Calculated properties

Compound  Space group  Case  Functional  Result
orthorhombic tridymite (silicon dioxide)  C2221  +0.8% (010) biaxial strain  MACE-MPA-0 (machine-learned potential)  elastic strain energy 0.352 meV per atom; mean in-plane stress σ_∥ (positive = tensile) 0.439 GPa
As2 Si2 Ta1 V1  P4mm  +3.6% (110) biaxial strain  PET-OMAD-S (machine-learned potential)  elastic strain energy 41.65 meV per atom; mean in-plane stress σ_∥ (positive = tensile) 11.43 GPa
Al1 As3 Ga2  I-4m2  +1.2% (001) biaxial strain  MS2  elastic strain energy 1.942 meV per atom; mean in-plane stress σ_∥ (positive = tensile) 1.193 GPa
Mo1 Ta6  I4/mmm  -1.5% (110) biaxial strain  EAM (force field)  elastic strain energy 8.202 meV per atom; mean in-plane stress σ_∥ (positive = tensile) -5.097 GPa
Au1 Rb1 Te2 Zn1  Cmme  +2.4% (010) biaxial strain  CHGNet 0.3.0 (machine-learned potential)  elastic strain energy 2.148 meV per atom; mean in-plane stress σ_∥ (positive = tensile) 0.376 GPa
rock-salt zinc(II) oxide  Fm-3m  -0.5% strain applied along the [111] axis  GGA-PBEsol  elastic strain energy 0.139 meV per atom; stress along the uniaxial loading direction (positive for tension) -1.094 GPa
Se4 Ta1 Te2 Ti2  P3m1  -2% (0001) biaxial strain  r2SCAN+D3(BJ)  elastic strain energy 10.37 meV per atom; mean in-plane stress σ_∥ (positive = tensile) -3.164 GPa
COS  R3m  -1% biaxial strain in the (10-10) plane  LDA  elastic strain energy 0.648 meV per atom; mean in-plane stress σ_∥ (positive = tensile) -0.391 GPa